Simulation summary

[r2SCAN ΔSCF on r2SCAN+rVV10 geometries] clean (111) surface of Cu2O, Al atom (in C4H10Al; bonded to 2 C, and to 2 O of the surface) of reacted AlEt3 (split into C4H10Al (on Cu and O) and C2H5O (with O from the slab, with no bond to the surface)), coverage 0.81 per nm² (remark: not checked against measurements; another termination may be more stable; the surface is metastable, as it has a lower form; other products may be lower): Al 2p3/2 binding energy shift with respect to Al bound to 3 C in gas-phase triethylaluminum = -0.53 eV, initial-state part of the Al 2p3/2 shift (relative to Al bonded to 3 C in gaseous AlEt3) = 1.02 eV, final-state (screening) part of the Al 2p3/2 shift (relative to Al bonded to 3 C in gaseous AlEt3) = -1.55 eV